Computed values

* amorphous InGaO_x (In/Ga = 2/1), In atom (neighbours O at 2.13, 2.13, 2.15, 2.33 and 2.46 Å; nearest metal Ga at 2.93 Å; 1.96 Å from the defect) with the most spin in its sphere at an O vacancy (charge +1; the missing O was bonded to 2 In and 1 Ga; nearest metals In at 2.0 Å, Ga at 2.0 Å, In at 2.0 Å, In at 3.5 Å and In at 3.9 Å): LAK on r²SCAN geometries (remark: not checked against measurements; a learned potential made the glass; the structure isn't a minimum in HSE06; it may ionize in a larger cell; the isotropic part lacks core polarization; this form is never the stable one in HSE06) isotropic ¹¹⁵In hyperfine coupling 1974 MHz, principal ¹¹⁵In hyperfine value (smallest in size) 1917 MHz, principal ¹¹⁵In hyperfine value (middle in size) 1918 MHz, principal ¹¹⁵In hyperfine value (largest in size) 2086 MHz
* amorphous InZnO_x (In/Zn = 1/1), In atom (neighbours O at 2.08, 2.09, 2.12 and 2.35 Å; H at 1.91 Å; nearest metal Zn at 3.03 Å; 1.91 Å from the defect) at an O vacancy holding one H (charge 0; as H on metal; the missing O was bonded to 1 In and 2 Zn; nearest metals Zn at 1.6 Å, In at 2.1 Å, Zn at 2.3 Å, In at 2.9 Å and Zn at 3.4 Å): r2SCAN (remark: not checked against measurements; a learned potential made the glass; this method's Ga and In couplings were 30 to 70% too small in two measured radicals; the isotropic part lacks core polarization; this form is never the stable one in HSE06) isotropic ¹¹⁵In hyperfine coupling 204 MHz, principal ¹¹⁵In hyperfine value (smallest in size) 193 MHz, principal ¹¹⁵In hyperfine value (middle in size) 194 MHz, principal ¹¹⁵In hyperfine value (largest in size) 224 MHz
* amorphous oxide with a metal composition of In:Ga:Zn = 1:2:1, In atom (neighbours O at 2.09, 2.12, 2.13, 2.16 and 2.34 Å; nearest metal Ga at 3.06 Å; 4.86 Å from the defect) at an O vacancy holding one H (charge 0; as H on metal; the missing O was bonded to 1 In, 1 Ga and 1 Zn; nearest metals Zn at 1.7 Å, Ga at 2.0 Å, In at 2.6 Å, Ga at 3.1 Å and Ga at 3.3 Å): HSE06 on r²SCAN geometries (remark: not checked against measurements; a learned potential made the glass; it may ionize in a larger cell; this method's Ga and In couplings were 30 to 70% too small in two measured radicals; the isotropic part lacks core polarization; this form is never the stable one in HSE06) isotropic ¹¹⁵In hyperfine coupling 232 MHz, principal ¹¹⁵In hyperfine value (smallest in size) 230 MHz, principal ¹¹⁵In hyperfine value (middle in size) 231 MHz, principal ¹¹⁵In hyperfine value (largest in size) 235 MHz
* InGaZnO4 (amorphous, quench rate = 270 K/ps), In atom (neighbours O at 2.03, 2.06, 2.11 and 2.13 Å; nearest metal Zn at 3.09 Å; 7.7 Å from the defect) at an O vacancy holding one H (charge 0; as H on metal; the missing O was bonded to 1 In and 2 Ga; nearest metals Ga at 1.7 Å, Ga at 1.7 Å, Zn at 2.9 Å, In at 3.4 Å and Zn at 3.5 Å): r2SCAN (remark: not checked against measurements; a learned potential made the glass; this method's Ga and In couplings were 30 to 70% too small in two measured radicals; the isotropic part lacks core polarization; this form is never the stable one in HSE06) isotropic ¹¹⁵In hyperfine coupling 98.0 MHz, principal ¹¹⁵In hyperfine value (smallest in size) 95.0 MHz, principal ¹¹⁵In hyperfine value (middle in size) 95.0 MHz, principal ¹¹⁵In hyperfine value (largest in size) 104 MHz
* amorphous oxide with a metal composition of In:Ga:Zn = 2:3:1, In atom (neighbours O at 1.99, 2.09, 2.13, 2.32 and 2.36 Å; nearest metal Zn at 3.10 Å; 4.96 Å from the defect) at an O vacancy with one H 2.3 Å away (charge 0; as H on metal; the missing O was bonded to 2 Ga and 1 Zn; the metals nearest to the vacant site are Ga at 1.6 Å, Zn at 2.6 Å, Ga at 2.9 Å, Zn at 3.4 Å and Ga at 3.4 Å): LAK on r²SCAN geometries (remark: not checked against measurements; a learned potential made the glass; the isotropic part lacks core polarization; this form is never the stable one in HSE06) isotropic ¹¹⁵In hyperfine coupling 18.1 MHz, principal ¹¹⁵In hyperfine value (smallest in size) 17.8 MHz, principal ¹¹⁵In hyperfine value (middle in size) 18.2 MHz, principal ¹¹⁵In hyperfine value (largest in size) 18.5 MHz
* amorphous In-Zn oxide (In:Zn = 2:1), In atom (neighbours O at 2.02, 2.07, 2.10, 2.29 and 2.37 Å; nearest metal Zn at 2.78 Å; 2.72 Å from the defect) at an O vacancy with one H 3.6 Å away (charge 0; as H on metal; the missing O was bonded to 3 In; the metals nearest to the vacant site are In at 2.0 Å, In at 2.0 Å, In at 2.7 Å, In at 3.4 Å and In at 3.5 Å): LAK on r²SCAN geometries (remark: not checked against measurements; a learned potential made the glass; it may ionize in a larger cell; the isotropic part lacks core polarization; this form is never the stable one in HSE06) isotropic ¹¹⁵In hyperfine coupling -75.4 MHz, principal ¹¹⁵In hyperfine value (smallest in size) -62.0 MHz, principal ¹¹⁵In hyperfine value (middle in size) -81.9 MHz, principal ¹¹⁵In hyperfine value (largest in size) -82.3 MHz
* amorphous InGaO_x (In/Ga = 1/2), In atom (neighbours O at 2.06, 2.13, 2.17, 2.22 and 2.24 Å; H at 2.27 Å; nearest metal Ga at 3.18 Å; 2.27 Å from the defect) at an O vacancy holding one H (charge 0; as H on metal; the missing O was bonded to 3 Ga; nearest metals Ga at 1.6 Å, Ga at 1.9 Å, Ga at 2.3 Å, In at 3.3 Å and In at 3.7 Å): r2SCAN (remark: not checked against measurements; a learned potential made the glass; it may ionize in a larger cell; this method's Ga and In couplings were 30 to 70% too small in two measured radicals; the isotropic part lacks core polarization; this form is never the stable one in HSE06) isotropic ¹¹⁵In hyperfine coupling 211 MHz, principal ¹¹⁵In hyperfine value (smallest in size) 200 MHz, principal ¹¹⁵In hyperfine value (middle in size) 201 MHz, principal ¹¹⁵In hyperfine value (largest in size) 232 MHz